{"formula": "C7H20Cl3CoN4O5", "sg": "Pc", "xc": "r2SCAN+rVV10", "mean net atomic charge of N from Bader analysis [e]": -1.09, "mean net atomic charge of H from Bader analysis [e]": 0.20, "mean net atomic charge of Co from Bader analysis [e]": 1.23, "mean net atomic charge of C from Bader analysis [e]": 0.34, "mean net atomic charge of O from Bader analysis [e]": -1.08, "mean net atomic charge of Cl from Bader analysis [e]": 0.70}
{"formula": "V4CTe5", "sg": "C2/m", "xc": "r2SCAN+rVV10", "mean net atomic charge of V from Bader analysis [e]": 1.20, "mean net atomic charge of C from Bader analysis [e]": -1.86, "mean net atomic charge of Te from Bader analysis [e]": -0.59}
{"formula": "Y4ZrSi3", "sg": "P-31m", "xc": "DFT-r2SCAN", "mean net atomic charge of Y from Bader analysis [e]": 1.44, "mean net atomic charge of Zr from Bader analysis [e]": 1.18, "mean net atomic charge of Si from Bader analysis [e]": -2.16}
{"formula": "Sr8GaGe2", "sg": "C2/m", "xc": "DFT-r2SCAN", "mean net atomic charge of Sr from Bader analysis [e]": 1.03, "mean net atomic charge of Ga from Bader analysis [e]": -3.03, "mean net atomic charge of Ge from Bader analysis [e]": -2.60}
{"formula": "CoNi2", "sg": "Immm", "xc": "DFT-r2SCAN", "mean net atomic charge of Co from Bader analysis [e]": 0.18, "mean net atomic charge of Ni from Bader analysis [e]": -0.09}
{"formula": "RbLuF4", "sg": "Cmcm", "xc": "DFT-r2SCAN", "mean net atomic charge of Rb from Bader analysis [e]": 0.92, "mean net atomic charge of Lu from Bader analysis [e]": 2.36, "mean net atomic charge of F from Bader analysis [e]": -0.82}
{"formula": "cubic boracite Mg3B7O13Cl", "xc": "DFT-r2SCAN", "mean net atomic charge of Mg from Bader analysis [e]": 1.78, "mean net atomic charge of B from Bader analysis [e]": 2.43, "mean net atomic charge of O from Bader analysis [e]": -1.65, "mean net atomic charge of Cl from Bader analysis [e]": -0.89}
{"formula": "Rb2LaCeSe4", "sg": "P2/m", "xc": "r2SCAN+rVV10", "mean net atomic charge of Rb from Bader analysis [e]": 0.79, "mean net atomic charge of La from Bader analysis [e]": 1.86, "mean net atomic charge of Ce from Bader analysis [e]": 1.82, "mean net atomic charge of Se from Bader analysis [e]": -1.31}
{"formula": "CaAgAu2Ga", "sg": "I-4m2", "xc": "DFT-r2SCAN", "mean net atomic charge of Ca from Bader analysis [e]": 1.48, "mean net atomic charge of Ag from Bader analysis [e]": -0.06, "mean net atomic charge of Au from Bader analysis [e]": -0.91, "mean net atomic charge of Ga from Bader analysis [e]": 0.42}
{"formula": "Cr2FeGe", "sg": "Ama2", "xc": "DFT-r2SCAN", "mean net atomic charge of Cr from Bader analysis [e]": 0.45, "mean net atomic charge of Fe from Bader analysis [e]": 0.02, "mean net atomic charge of Ge from Bader analysis [e]": -0.92}
{"formula": "Ba3SrAg4", "sg": "Pmm2", "xc": "DFT-r2SCAN", "mean net atomic charge of Ba from Bader analysis [e]": 1.11, "mean net atomic charge of Sr from Bader analysis [e]": 1.27, "mean net atomic charge of Ag from Bader analysis [e]": -1.15}
{"formula": "ScNiRhPd", "sg": "Pmmm", "xc": "DFT-r2SCAN", "mean net atomic charge of Sc from Bader analysis [e]": 1.59, "mean net atomic charge of Ni from Bader analysis [e]": -0.14, "mean net atomic charge of Rh from Bader analysis [e]": -0.74, "mean net atomic charge of Pd from Bader analysis [e]": -0.71}
{"formula": "Y8Sn5Sb", "sg": "I-4", "xc": "DFT-r2SCAN", "mean net atomic charge of Y from Bader analysis [e]": 1.55, "mean net atomic charge of Sn from Bader analysis [e]": -2.10, "mean net atomic charge of Sb from Bader analysis [e]": -1.93}
{"formula": "RbAg2SbSe4", "sg": "I-42m", "xc": "r2SCAN+rVV10", "mean net atomic charge of Rb from Bader analysis [e]": 0.80, "mean net atomic charge of Ag from Bader analysis [e]": 0.35, "mean net atomic charge of Sb from Bader analysis [e]": 1.20, "mean net atomic charge of Se from Bader analysis [e]": -0.68}
{"formula": "MgPd14In", "sg": "P4/mmm", "xc": "DFT-r2SCAN", "mean net atomic charge of Mg from Bader analysis [e]": 1.62, "mean net atomic charge of Pd from Bader analysis [e]": -0.18, "mean net atomic charge of In from Bader analysis [e]": 0.88}
{"formula": "Ba3MgAu3", "sg": "C2/m", "xc": "DFT-r2SCAN", "mean net atomic charge of Ba from Bader analysis [e]": 1.17, "mean net atomic charge of Mg from Bader analysis [e]": 1.28, "mean net atomic charge of Au from Bader analysis [e]": -1.59}